Mo2S3Te [Pmc21], neutral Mo-on-Te antisite, 24-atom cell, from the pure elements | TM (remark: doubtful: it includes the strain energy of another functional's geometry) | defect formation energy: 4.3 eV
AlNiSc [P31m], neutral nickel vacancy (V$_\text{Ni}$) (6-fold site), 27-atom cell, from the pure elements | LDA (remark: doubtful: it includes the strain energy of another functional's geometry) | defect formation energy: 1.4 eV
BiLi$_2$SbTe$_4$ [P2/m], neutral antimony on the bismuth site (Sb$_\text{Bi}$), 32-atom cell, from the pure elements | r²SCAN+D3(BJ)-ATM (remark: doubtful: it includes the strain energy of another functional's geometry) | defect formation energy: 0.4 eV
AlAg [C2/m], neutral oxygen at an interstitial site (O$_\text{i}$), 24-atom cell, Ag-rich | PBEsol | defect formation energy: -3.6 eV
Sn$_3$Al$_2$Ba$_3$ [P2$_1$/m], neutral tin vacancy (V$_\text{Sn}$) (3-fold site), 32-atom cell, from the pure elements | PBEsol | defect formation energy: 1.8 eV
GaYMgS$_4$ [Imma], neutral sulfur vacancy (V$_\text{S}$) (next to 1 Ga, 1 Mg and 2 Y), 28-atom cell, from the pure elements | LDA (remark: doubtful: it includes the strain energy of another functional's geometry) | defect formation energy: 3.2 eV
Zn$_5$PtY$_2$ [P2$_1$/m], neutral platinum on the zinc site (Pt$_\text{Zn}$) (9-fold site), 32-atom cell, from the pure elements | SOGGA11 (remark: doubtful: it includes the strain energy of another functional's geometry) | defect formation energy: -1.1 eV
InPt$_4$La$_2$Si$_3$ [P$\bar{4}$m2], neutral platinum vacancy (V$_\text{Pt}$) (site 2 of 3), 30-atom cell, from the pure elements | r²SCAN+SOC (remark: doubtful: it includes the strain energy of another functional's geometry) | defect formation energy: 1.7 eV
Ir3Ni5Si8 [Cm], neutral Si vacancy (site 5 of 6), 32-atom cell, from the pure elements | LDA (remark: doubtful: it includes the strain energy of another functional's geometry) | defect formation energy: 3.4 eV
Sb4SSeTe4 [R3m], neutral Te vacancy (site 3 of 4), 40-atom cell, from the pure elements | rVV10 | defect formation energy: 1.6 eV
Zr$_2$S$_3$ [R$\bar{3}$], neutral zirconium vacancy (V$_\text{Zr}$) (site 1 of 3), 40-atom cell, Zr-rich | vdW-DF3-opt1 (remark: doubtful: it includes the strain energy of another functional's geometry) | defect formation energy: 2.4 eV
Ag$_2$H$_2$OFI [P2$_1$], neutral iodine vacancy (V$_\text{I}$), 28-atom cell, from the pure elements | HSE06 (remark: doubtful: it includes the strain energy of another functional's geometry) | defect formation energy: 2.8 eV
Hf2TiNi4Ge4 [Immm], neutral Ge vacancy (9-fold site), 33-atom cell, from the pure elements | r²SCAN | defect formation energy: 2.4 eV
Au$_2$K$_3$CsSb$_2$ [Pm], neutral potassium interstitial (K$_\text{i}$), 32-atom cell, from the pure elements | r²SCAN (remark: doubtful) | defect formation energy: 1.2 eV
BiInTe3 [P-1], neutral Bi-on-Te antisite (next to 3 Bi), 30-atom cell, from the pure elements | HSE06+D3(BJ) (remark: doubtful: it includes the strain energy of another functional's geometry) | defect formation energy: 1.2 eV
Zr3Ru4Ga [R-3m], neutral Ga-on-Ru antisite (14-fold site), 32-atom cell, from the pure elements | r²SCAN | defect formation energy: 0.5 eV
PtCo$_2$W [I$\bar{4}$m2], neutral tungsten vacancy (V$_\text{W}$), 36-atom cell, from the pure elements | r²SCAN | defect formation energy: 1.8 eV
Hf$_2$Be$_{17}$ [R$\bar{3}$m], neutral beryllium vacancy (V$_\text{Be}$) (12-fold site), 38-atom cell, Be-rich | r²SCAN | defect formation energy: 2.1 eV
Pb5CdS3Se3 [Pmm2], neutral Cd interstitial, 24-atom cell, from the pure elements | HSE06 (remark: doubtful: it includes the strain energy of another functional's geometry) | defect formation energy: 1.8 eV
TlYSeTe [P$\bar{6}$m2], neutral selenium vacancy (V$_\text{Se}$), 32-atom cell, from the pure elements | HSE06 | defect formation energy: 4.3 eV
Sn3Si5C3Ge5 [Pm], neutral Si vacancy (site 2 of 5), 32-atom cell, from the pure elements | PBEsol | defect formation energy: 2.3 eV
Ti5TaIr2 [P-4m2], neutral Ir-on-Ti antisite (site 1 of 2), 32-atom cell, from the pure elements | rev-vdW-DF2 (remark: doubtful: it includes the strain energy of another functional's geometry) | defect formation energy: -1.0 eV
Zr$_3$N$_2$ [Immm], neutral nitrogen vacancy (V$_\text{N}$), 35-atom cell, Zr-rich | HSE06 (remark: doubtful: it includes the strain energy of another functional's geometry) | defect formation energy: 0.1 eV
Rh$_4$MgGe$_6$ [I$\bar{4}$2m], neutral germanium vacancy (V$_\text{Ge}$) (site 2 of 2), 33-atom cell, from the pure elements | PET-OMat-S (machine-learned potential) | defect formation energy: 1.8 eV